Calculated properties

PBE0 predicts that HfZr2S6 (P-31m) (on the lattice of HfTi2S6) has a computed band gap of 1.8 eV. SG4 gives Ti2Ni2SiGe (No. 11) (external pressure of 4 GPa) (remark: doubtful: the average over energy may be far from the value at the Fermi level itself, and can even change the other way) a density of states within about 0.4 eV of the Fermi level of 0.530 states/eV per atom. PBEsol predicts that CsTaBr3 (No. 194) has an energy of formation of -1.1 eV/atom. r2SCAN+SOC gives VGe (No. 198) an energy of formation of -0.3 eV/atom. LDA gives HfCu4Cd (No. 216) a volume of 13 Å³/atom. PBEsol predicts that antifluorite K2O (No. 225) has a Poisson's ratio (Hill average) of 0.301, a longitudinal speed of sound in a polycrystal of 4.512 km/s, a transverse speed of sound in a polycrystal of 2.407 km/s and an elastic Debye temperature of 289.4 K. PBEsol gives Ta5Ag3 (No. 35) a volume of 17 Å³/atom. r²SCAN predicts that TiPtNi2Si4 (No. 6) (uniaxially strained by -2% along [001]) has a volume of 14 Å³/atom.